Computed values

B3LYP-D4/C-PCM predicts that the fourth transition state in the aqueous cleavage of the Si-N bond of SiF3-N(SiH3)2 (a cluster model of silicon nitride) by H2PO4⁻ (3 further explicit waters, etchant at 1 mol/L, associative path; at this point: H transfer) has a r(Si–N_leaving) of 1.908 Å and an imaginary frequency magnitude of 698 cm-1.